First-principles data

With r2SCAN on r2SCAN+rVV10 geometries, we obtain for a surface Ni atom (bonded to 6 Al and 4 Ni, and to I of the adsorbate; 0.2 Å below the adsorbate-free surface's top heavy atom; one of 6 alike) beside reacted SiI4 (split into Si (on Al and Ni) and 4 × I (on Al and Ni)) on bare (110) face of NiAl (coverage 1.08 per nm²) (remark: other products may be lower) a Ni Bader charge (ground state) of -1.60 e, a Bader charge on core-ionised Ni, counting the hole's positive charge of -0.79 e and a spread of initial-state Ni 2p3/2 binding-energy shifts over like sites (maximum minus minimum) of 0.09 eV.